According to r²SCAN, YNiAl3 in #62 has a volume of 17.3 Å³ per atom.
At the r²SCAN level, Ni2Pt3 in I4/mmm shows a density of 17.19 g/cm³, an energy above competing phases of 3 meV/atom, a cohesive energy of 5.39 eV/atom and a states at Fermi level of 0.89 per eV per atom.
At the r²SCAN level, the helium interstitial (He_i) in Hf7As4 in #12 shows a binding energy of one added He atom of -1.81 eV, a volume that one added He atom takes up of 4.6 Å³ and a change of the cell's net moment with one He atom added of -1.1 μB.
At the r2SCAN+U+rVV10 level, SrFe2(P2O7)2 in #2 shows a density of 3.59 g/cm³ and an energy above competing phases of -20 meV/atom.
At the r²SCAN level, a neutral O vacancy in Ca3In2O6 in Pmc21 shows a change of the net moment by a vacancy of 0.00 μB.
According to r²SCAN, the (20-1) surface plane of HfZr4N in #15 has a surface energy of 2.00 J/m².
According to the study of adsorption in the RPA (on RPBE's orbitals and structures), the (112) surface plane of Er2Os2Al in #71 has an energy of CO on one atom less that at its best other site, in the RPA of 0.40 eV.
According to r2SCAN+rVV10, CsHg(NO3)Cl2 in #194 has an electrons' distance to the next band at their edge of 0.37 eV, a holes' least distance to the next band, among the states near their edge of 0.00 eV, a hole mass in the lightest direction of 44.44 mₑ, a distance from the holes' edge to the other spin's of 0.00 eV and a holes' distance to the next band at their edge of 0.00 eV.